First-principles data

crystal  system  theory  remark  ΔEB(Ga 2p) with respect to the pristine-film Ga average [eV]
amorphous In-Ga-O with In:Ga = 1:1  Ga atom (neighbours O at 1.84, 1.85, 1.90 and 2.11 Å; H at 1.76 Å; nearest metal Ga at 2.88 Å; 1.76 Å from the defect) at interstitial H (charge -1; as H on metal; nearest metals Ga at 1.8 Å, In at 1.9 Å, In at 3.0 Å, In at 3.6 Å and In at 3.7 Å)  HSE06 ΔSCF on r2SCAN geometries  not checked against measurements; a learned potential made the glass; usually not the lowest form at this charge; includes a lasting rearrangement of the glass; without the cell's charged background, about 0.2 eV higher per unit of positive charge  0.16
amorphous Ga-Zn-O with Ga:Zn = 2:1  Ga atom (neighbours O at 1.82, 1.84, 1.84 and 1.90 Å; nearest metal Zn at 3.05 Å), undefected host, quenched structure no. 3  HSE06 ΔSCF on r2SCAN geometries  not checked against measurements; a learned potential made the glass  0.03
amorphous In-Ga-O with In:Ga = 1:2  Ga atom (with a share of the trapped electrons; neighbours O at 1.87, 1.99, 2.02 and 2.02 Å; nearest metal In at 2.96 Å; 1.79 Å from the defect) at an O vacancy (charge 0; the missing O was bonded to 3 In and 1 Ga; nearest metals Ga at 1.8 Å, In at 2.0 Å, In at 2.0 Å, In at 2.8 Å and In at 3.6 Å)  r2SCAN ΔSCF  not checked against measurements; a learned potential made the glass  -0.03